Calculated properties

| compound | space group | method | photon-energy span of the optically clear window above the lowest-lying plasmon mode [eV] | width of the energy window where the principal components of Re ε differ in sign [eV] | C* value in CIELAB colour space | CIELAB lightness | CIE a* | CIE b* |
|---|---|---|---|---|---|---|---|---|
| Ca$_{4}$DyO$_{5}$ | I4/m, #87 | DFT-r2SCAN | 3.41 | 0.00 | 69 | 36 | 58 | 37 |